Task: estimate the one-shot HSE06 on r²SCAN+rVV10 orbitals and geometries result for a substrate-free ZrO₂ film 4 cation layers thick, cut parallel to the (110) plane of the non-polar Pbcn crystal (indexed with a = 5.0 Å, b = 5.6 Å, c = 5.2 Å, coverage of 2 H₂O per 39 Å² on each surface) (remark: the same calculation in r2SCAN+rVV10 missed its lab check; the Pbcn crystal isn't quite a minimum; it may have no barrier to the lower form; only metastable).
Answer: surface energy σ (mean of both faces, relative to the crystal and free H2O at 0 K) 0.08 J/m² and E_ads per H₂O on the clean slab (negative if exothermic) -1.653 eV

Q: What does harmonic transition-state theory on optB88-vdW//rev-vdW-DF2 give for the reaction Hacac* → acac* + H* on Al/Sc-terminated Al3Sc(111) (Hacac: acetylacetone (enol), acac: acetylacetonate) (remark: the same calculation in rev-vdW-DF2 missed its lab check on barriers)?
A: The log10(k1/s⁻¹), forward step, T = 200 °C is 9.0, the log10(k1/s⁻¹), forward step, T = 300 °C is 9.6, the log10(k1/s⁻¹), forward step, T = 400 °C is 10.0, the log10(k_rev/s⁻¹) at 300 °C, per site at unit coverages is -2.2 and the reactive sticking coefficient at 300 °C (log10) is 0.0.

Q: What does LDA on r²SCAN+rVV10 geometries give for an unsupported 8-cation-layer (011) slab cleaved from ferroelectric o-Hf₀.₅Zr₀.₅O₂ (Pca21) (polar axis c, Hf and Zr in alternate planes, with 2 × (F⁻ added on the positive face and O replaced by F on the negative face) per 37 Å² cell, faces named by its polarization as cut) (remark: not checked against measurements; the film left that phase as it relaxed, and what it became depends on the search; rough, as the bare film leaves this phase)?
A: The reaction energy ΔEr of the bare film with HF, releasing H₂O, per pair of charges placed on the faces (negative if exothermic) is -1.987 eV.

Task: estimate the PBEsol ΔSCF on r²SCAN+rVV10 geometries result for a surface In atom (bonded to 4 O, and to Cl of the adsorbate; 1.3 Å below the adsorbate-free surface's top heavy atom) beside intact adsorbed TiCl4 on a-InGaZnO₄ (6.9 OH/nm²) (coverage 0.86 × 10¹⁴ cm⁻²) (remark: its lab check passed, but had no case like this; one small patch, and a learned potential made the glass; the surface is metastable, as it has a lower form; a bond of the surface opens).
Answer: XPS chemical shift of In 3d5/2 from the substrate component 0.69 eV

Q: What does PW6B95-D3(BJ)//ωB97X-D3(BJ) give for the gas-phase reaction Ti(N(CH3)2)4 + SiH(NH2)3 → TiH(N(CH3)2)3 + Si(NH2)3(N(CH3)2) (second reactant: a molecular model of a hydride on nitride; surface modeled: silicon nitride) (remark: not checked against measurements)?
A: The ΔrH(298 K) is 25.8 kJ/mol.

Task: estimate the hybrid DFT (HSE06) result for interstitial H in a stack of amorphous Al2O3 between Pt(111) electrodes (8.7 Å from the electrode's outer plane at interface 1, in the amorphous Al2O3, 9.9×10¹³ per cm²) (remark: one site in one model; run without spin).
Answer: charge state at the electrode Fermi level 1 e, change in the electrode's Bader electron count caused by the defect 0.54, minimum bond length at the H atom (H–O bond) 0.980 Å and Bader charge of the H atom 0.64 e

Task: estimate the transition-state theory on optB88-vdW//r²SCAN+rVV10 result for the reaction [C6H6N]* + Ru(EtCp)2 → EtCp* + [C6H6N]Ru(EtCp) (Ru(EtCp)2 = bis(ethylcyclopentadienyl)ruthenium) at a full inhibitor layer of aniline (bound by aniline + OH* → C6H6N* + H2O; 4.2 per nm²) on Cu₂O(100) with a bridging OH density of 5.6 nm⁻², as a model of the native oxide on Cu (10 Pa gas pressure, 1.43 nm² cell) (remark: not checked against measurements; a surface atom is drawn up, over an unknown barrier; from a constrained structure, not a true saddle; with estimated vibrations).
Answer: log10 of the surface reaction rate constant relative to the adsorbed state, k in s⁻¹, T = 250 °C -35.8

Q: What does harmonic transition-state theory on optB88-vdW//rev-vdW-DF2 give for the reaction BC* → B* + C* on Al-terminated γ-TiAl(110) (remark: the same calculation in rev-vdW-DF2 missed its lab check on barriers)?
A: The log10(k1/s⁻¹), forward step, T = 200 °C is 0.4, the log10(k1/s⁻¹), forward step, T = 300 °C is 2.7, the log10(k1/s⁻¹), forward step, T = 400 °C is 4.2 and the log10(k_rev/s⁻¹) at 300 °C, per site at unit coverages is 7.2.

Task: estimate the transition-state theory on optB88-vdW//r²SCAN+rVV10 result for the reaction N-H* + HfCp2Cl2 → N-Hf(C5H5)2Cl* + HCl (HfCp2Cl2 = dichlorobis(cyclopentadienyl)hafnium) at a full inhibitor layer of acetylacetone (enol) (bound by Hacac + NH2* → C5H7O2* + NH3; 3.4 per nm²) on amorphous Si3N4 with 4.3 NH2 and 4.3 NH per nm² (1.16 nm² cell, gas at 10 Pa) (remark: not checked against measurements; from a constrained structure, not a true saddle; its edge-sharing tetrahedra may be unusually reactive; one patch of a glass that a learned potential made; the slab has a lower form; with estimated vibrations).
Answer: log10 of the surface reaction rate constant relative to the adsorbed state, k in s⁻¹, T = 250 °C -74.9

Q: What does HSE06-D3(BJ)//r²SCAN+rVV10 give for a neutral As atom on Si's site in H-covered Si(001)-2×1, strained by +3.0% in its plane (2.51 nm² cell) (remark: r2SCAN+rVV10 missed its lab check; its electronic state is in doubt)?
A: The E_seg(9→1), top layer, negative = favourable is 0.25 eV, the segregation energy to the 2nd atomic layer from the 9th (negative = energetically favored) is -0.04 eV, the E(layer 3, between dimer rows) − E(layer 9) is 0.16 eV, the energy of the atom in the third layer under a dimer row relative to the ninth layer is -0.12 eV, the E(layer 4, between dimer rows) − E(layer 9) is 0.08 eV and the E_seg(9→4), site below a dimer row, negative = favourable is -0.06 eV.

Q: What does r²SCAN with spin–orbit coupling give for Tl₅Ca₃ in Cmcm, orthorhombic (r²SCAN meta-GGA geometry, axes labelled c, a, b from longest to shortest)?
A: The areal ballistic conductance for transport normal to the (001) plane is 0.186 ×10¹⁵ S/m², the areal ballistic conductance for transport normal to the (100) plane is 0.216 ×10¹⁵ S/m², the areal ballistic conductance for transport normal to the (010) plane is 0.238 ×10¹⁵ S/m², the areal ballistic conductance for transport normal to the (110) plane is 0.239 ×10¹⁵ S/m², the areal ballistic conductance for transport normal to the (101) plane is 0.202 ×10¹⁵ S/m² and the areal ballistic conductance for transport normal to the (011) plane is 0.228 ×10¹⁵ S/m².

Q: What does r²SCAN with HSE06 band edges give for an arsenic-on-oxygen substitution in hafnium orthosilicate (HfSiO₄) in I4₁/amd, tetragonal (remark: this method missed its lab check on levels)?
A: The zero-phonon line for hole capture in charge state -1 is 4.31 eV, the relaxation energy E_rel (hole capture, initial charge -1) is 1.04 eV, the mean phonon energy of the q → q + 1 hole-capture transition with q = -1 is 61 meV, the S (Huang–Rhys, lower bound) for h⁺ capture at q = -1 is 16.9, the classical NMP hole-capture barrier (initial charge state -1) is 2.58 eV and the emission FWHM at room temperature for hole capture in charge state -1 is 0.65 eV.